Computed values

compound; symmetry; case; functional; remark; result
Ca3CdZn2N2As2; Pm, No. 6; -; DFT (PBEsol); -; mean atomic volume 18.1 A^3/atom
intermetallic Sr2AgBi(110) slab; Fm-3m, No. 225; 5.6 Å film; r2SCAN+D4; doubtful: the gap is so narrow that the bands may be crossed or inverted; calculated electronic band gap 0.13 eV
Ba2Ag2Al2Ga3Sn; C2, No. 5; -; BEEF-vdW; doubtful: it includes the strain energy of another functional's geometry; mixing energy relative to BaAgAlGa2 and BaAgAlSn2 in the Imm2 structure -11.11 meV per atom
Pd4GeSi3; Pm, No. 6; -; DFT (PBEsol); -; density of states within about 0.4 eV of the Fermi energy 0.276 states/eV per atom
Ni15In4Sn; P4/mmm; -; DFT (PBEsol); -; formation energy per atom -0.10 eV per atom
ZrAu2Al; Fm-3m; (110) surface, 9.3 Å film; DFT (PBEsol); -; density of states within about 0.2 eV of the Fermi energy 0.641 states/eV per atom
U2N2Te; P-3m1, No. 164; neutral uranium vacancy, 30-atom cell; rVV10; -; "density of states within about 0.4 eV of the Fermi energy 1.516 states/eV per atom; spin polarisation near the Fermi level 83.10 %; cell spin magnetic moment 17.91 Bohr magnetons; highest spin magnetic moment among all atomic sites 1.486 Bohr magnetons"
Sc3RuPt2; -; (10-10) film, about 12 Å thick ({211} on the underlying cubic axes); DFT (PBEsol); -; density of states within about 0.2 eV of the Fermi energy 0.509 states/eV per atom
MgMnIn4Se3S5; Cm, No. 8; -; PET-OMat-S (machine-learned potential); -; mean atomic volume 24.2 A^3/atom
LaYBi; I4/mmm; -; DFT (PBEsol); -; mean atomic volume 29.7 A^3/atom
Nb3C2; R-3c; (0001) surface, 7.5 Å film; r2SCAN+SOC; -; E_surf 3.40 J m-2
intermetallic ScPtZn; Cmcm, No. 63; neutral scandium antisite on the zinc site, 36-atom cell, from the pure elements; r2SCAN+D3(BJ)-ATM; -; E_f 0.11 eV